* nickel replacing one molybdenum atom 0.1 Å below the tetragonal MoSi2(110) surface terminated by molybdenum and silicon: RPBE on rescaled rev-vdW-DF2 geometries (remark: the same calculation in rev-vdW-DF2 missed its lab check on pure metals) substitution energy E_sub (Ni from FM bulk Ni, Mo to bulk Mo) -0.53 eV, E_segr from a like site at 4.6 Å depth to this site (negative if exothermic) -2.61 eV